DFT results

diamond-cubic germanium (Fd$\bar{3}$m, cubic), (v$_\text{Ge}$ + As$_\text{Ge}$) complex, experimental lattice constants, q = -1
functional: DFT-r2SCAN
remark: the ground state's spin is unsure
net atomic charge from Bader analysis for one Ge atom 5.0 Å from the center of the defect: -0.02 e
net atomic charge from Bader analysis for one Ge atom 5.8 Å from the center of the defect: -0.02 e

an extra Ge atom in amorphous Ta50C25N25, relaxed from the largest voids, mean over sites
functional: DFT-r2SCAN
remark: a learned potential made the glass
atoms-in-molecules (AIM) charge on Ge at the saddle of the easiest diffusion jump: -0.21 e
Bader atomic volume of Ge at the saddle point of the lowest-barrier jump: 16.4 Å³
Ge magnetic moment at the saddle point of the easiest hop: 0 Bohr magnetons
nearest-neighbour distance of Ge at the saddle point of the lowest-barrier hop: 2.02 Å

Ti2CN (I41/amd), Ge migration by the interstitial mechanism, an ordered alloy
functional: DFT-r2SCAN
Q$_{Bader}$(Ge), lowest-energy state: -0.51 e
magnetic moment of Ge in the lowest-energy state: 0 Bohr magnetons
relaxation volume in the lowest-energy state: 21.9 Å³
minimum Ge-C distance in the ground state: 1.85 Å
minimum Ge-Ti distance in the ground state: 2.33 Å

corundum (aluminium oxide), (Zr$_\text{Al}$ + Ge$_\text{Al}$) complex, charge -2, atom: Ge with 3 O at 2.03 to 2.04 Å and 1 Al at 2.48 Å, part of the defect
functional: DFT-r2SCAN
ground-state q$_{Bader}$(Ge): 0.28 e

rhodium aluminide (Pm$\bar{3}$m, cubic), Ge diffusing by the vacancy mechanism, substitutional on the Rh site, paired with V_Rh
functional: DFT-r2SCAN
Bader atomic charge of germanium in the transition-state configuration: -1.23 e
μ(Ge) at the transition state: 0 Bohr magnetons
relaxation volume at the saddle point: 8.2 Å³
shortest Ge-Al interatomic distance at the saddle point: 2.62 Å
shortest Ge-Rh interatomic distance at the saddle point: 2.92 Å

Si0.5Ge0.5(100)-(2×1), with one H on each dimer atom, surface Ge atom (bonded to H and 2 Ge, and to Ga of the adsorbate; 0.1 Å above the adsorbate-free surface's top heavy atom) beside reacted GaCl3 (inserted into a surface Ge-Si bond), coverage 0.82 per nm²
functional: r2SCAN on r2SCAN+rVV10 geometries
remark: one random arrangement of the alloy; other products may be lower
Bader atomic charge q(Ge) in the electronic ground state: 0.21 e
Ge Bader charge (core-hole state, incl. hole charge): -0.05 e

an extra Ge atom in amorphous AlN, charge 0, mean over cells' lowest sites
functional: DFT-r2SCAN
remark: a learned potential made the glass
Ge Bader charge: -0.34 e
net spin moment: 0.0 Bohr magnetons